First-principles data

With r2SCAN, we obtain for Au2CoNiSn8 in I4/mmm, no. 139 a volume per atom of 22.5 Å³/atom.
Calculations on CdSbSe3 in R-3, no. 148 with mBEEF yield a directional harmonic mean hole mass ⟨1/mh*⟩⁻¹ of 0.734 m_e.